Simulation summary

| formula | space group | case | theory | Curie-Weiss temperature from energy mapping [K] | magnon bandwidth from energy mapping [meV] | magnon stiffness by total-energy mapping analysis [meV Å²] | measured |
|---|---|---|---|---|---|---|---|
| MgMnO3 | R3c, no. 161 | transition: Curie | r2SCAN+U fit to orders | 137 | 44 | 61 | MgMnO3 (ilmenite, R-3): Curie-Weiss temperature -36 K (dc susceptibility) |